Q: What does HSE give for the Sr-Y pair (Sr_La–Y_La) in A-type La2O3 (charge 0, spin 1/2, about C1 symmetry, nucleus: Sr with 7 O at 2.42 to 2.88 Å, part of the defect, 2.72 Å from the atom with the most spin) (remark: a lower, rearranged state exists; the isotropic part lacks core polarization)?
A: The smallest-magnitude principal value of the ⁸⁷Sr hyperfine tensor is 6.20 MHz, the ⁸⁷Sr A-tensor principal component (second largest in magnitude) is 6.69 MHz and the ⁸⁷Sr principal hyperfine coupling constant of largest magnitude is 7.68 MHz.